DFT results

DFT-r2SCAN predicts that MgZr3Ir4 (space group R-3m, No. 166) has a reflectivity (450 nm) of 43 %, a reflectivity (550 nm) of 38 %, a reflectivity (633 nm) of 46 % and a reflectivity (650 nm) of 48 %.
DFT-r2SCAN predicts that NiCu2Zn6 (space group P-3m1, No. 164) has a reflectivity (450 nm) of 65 %, a reflectivity (550 nm) of 62 %, a reflectivity (633 nm) of 56 % and a reflectivity (650 nm) of 57 %.
DFT-r2SCAN gives CaIrAl6 (space group P4/mmm, No. 123) a reflectivity (450 nm) of 51 %, a reflectivity (550 nm) of 50 %, a reflectivity (633 nm) of 44 % and a reflectivity (650 nm) of 47 %.
DFT-r2SCAN gives Gd2RuPt (space group P4/mmm, No. 123) a reflectivity (450 nm) of 46 %, a reflectivity (550 nm) of 54 %, a reflectivity (633 nm) of 56 % and a reflectivity (650 nm) of 56 %.
DFT-r2SCAN predicts that Mn2NiAl (space group I-4m2) has a reflectivity (450 nm) of 54 %, a reflectivity (550 nm) of 49 %, a reflectivity (633 nm) of 51 % and a reflectivity (650 nm) of 52 %.
DFT-r2SCAN predicts that BaMg11Ag (space group C2/m, No. 12) has a reflectivity (450 nm) of 80 %, a reflectivity (550 nm) of 80 %, a reflectivity (633 nm) of 80 % and a reflectivity (650 nm) of 80 %.
r2SCAN+U gives BiMn6O8(PO4) (space group F-43m) a reflectivity (450 nm) of 15 %, a reflectivity (550 nm) of 20 %, a reflectivity (633 nm) of 16 % and a reflectivity (650 nm) of 15 %.
DFT-r2SCAN predicts that ScTiPd2 (space group Fm-3m, No. 225) has a reflectivity (450 nm) of 26 %, a reflectivity (550 nm) of 36 %, a reflectivity (633 nm) of 68 % and a reflectivity (650 nm) of 71 %.
DFT-r2SCAN predicts that Fe4Co3 (space group I4/mmm, No. 139) has a reflectivity (450 nm) of 50 %, a reflectivity (550 nm) of 50 %, a reflectivity (633 nm) of 54 % and a reflectivity (650 nm) of 55 %.
DFT-r2SCAN predicts that LaRu2GeAs (space group I4mm) has a reflectivity (450 nm) of 42 %, a reflectivity (550 nm) of 44 %, a reflectivity (633 nm) of 44 % and a reflectivity (650 nm) of 43 %.
r2SCAN+rVV10 gives Y8AsP3Te4 (space group R-3m, No. 166) a reflectivity (450 nm) of 29 %, a reflectivity (550 nm) of 27 %, a reflectivity (633 nm) of 25 % and a reflectivity (650 nm) of 25 %.
DFT-r2SCAN gives Y4AuZn2Al (space group R-3m, No. 166) a reflectivity (450 nm) of 51 %, a reflectivity (550 nm) of 50 %, a reflectivity (633 nm) of 49 % and a reflectivity (650 nm) of 50 %.
DFT-r2SCAN predicts that ScPt6Sb (space group P4/mmm) has a reflectivity (450 nm) of 59 %, a reflectivity (550 nm) of 57 %, a reflectivity (633 nm) of 56 % and a reflectivity (650 nm) of 55 %.
DFT-r2SCAN predicts that BaMgPt (space group Pnma, No. 62) has a reflectivity (450 nm) of 34 %, a reflectivity (550 nm) of 50 %, a reflectivity (633 nm) of 58 % and a reflectivity (650 nm) of 59 %.
DFT-r2SCAN gives YRuAl5 (space group P4/mmm, No. 123) a reflectivity (450 nm) of 46 %, a reflectivity (550 nm) of 49 %, a reflectivity (633 nm) of 52 % and a reflectivity (650 nm) of 53 %.
DFT-r2SCAN gives ScNi4Ga (space group F-43m, No. 216) a reflectivity (450 nm) of 51 %, a reflectivity (550 nm) of 50 %, a reflectivity (633 nm) of 57 % and a reflectivity (650 nm) of 59 %.
DFT-r2SCAN gives La2RhAl3 (space group P6_3/mmc, No. 194) a reflectivity (450 nm) of 57 %, a reflectivity (550 nm) of 57 %, a reflectivity (633 nm) of 57 % and a reflectivity (650 nm) of 57 %.
DFT-r2SCAN gives Zr7Zn (space group P4/mmm, No. 123) a reflectivity (450 nm) of 55 %, a reflectivity (550 nm) of 60 %, a reflectivity (633 nm) of 64 % and a reflectivity (650 nm) of 65 %.
DFT-r2SCAN predicts that La3Rh2B2N3 (space group I4/mmm, No. 139) has a reflectivity (450 nm) of 37 %, a reflectivity (550 nm) of 40 %, a reflectivity (633 nm) of 36 % and a reflectivity (650 nm) of 35 %.
DFT-r2SCAN predicts that V4SiC3 (space group P6_3/mmc, No. 194) has a reflectivity (450 nm) of 48 %, a reflectivity (550 nm) of 49 %, a reflectivity (633 nm) of 49 % and a reflectivity (650 nm) of 50 %.
DFT-r2SCAN gives Sm4Pd10In21 (space group C2/m, No. 12) a reflectivity (450 nm) of 59 %, a reflectivity (550 nm) of 60 %, a reflectivity (633 nm) of 60 % and a reflectivity (650 nm) of 60 %.
DFT-r2SCAN gives Pt3Ag2 (space group P-3m1, No. 164) a reflectivity (450 nm) of 56 %, a reflectivity (550 nm) of 64 %, a reflectivity (633 nm) of 69 % and a reflectivity (650 nm) of 70 %.
DFT-r2SCAN predicts that La2RhIr3Si4 (space group P-4m2, No. 115) has a reflectivity (450 nm) of 41 %, a reflectivity (550 nm) of 49 %, a reflectivity (633 nm) of 50 % and a reflectivity (650 nm) of 51 %.
DFT-r2SCAN predicts that YMg7 (space group Fm-3m, No. 225) has a reflectivity (450 nm) of 68 %, a reflectivity (550 nm) of 66 %, a reflectivity (633 nm) of 67 % and a reflectivity (650 nm) of 70 %.